Simulation summary

At the LAK level, zinc-blende gallium nitride shows an energy relative to wurtzite of 9.72 meV/atom.
According to PBEsol+D3(BJ), zinc selenide (P4/nmm) has an energy relative to wurtzite of 146.4 meV/atom.
At the WC level, wurtzite magnesium telluride (optimized starting from the Cmc2_1 phase) shows an energy relative to wurtzite of 0.00 meV/atom.
At the PW91 level, zinc-blende niobium nitride (F-43m) (remark: doubtful: it includes the strain energy of another functional's geometry) shows an energy relative to wurtzite of 38.73 meV/atom.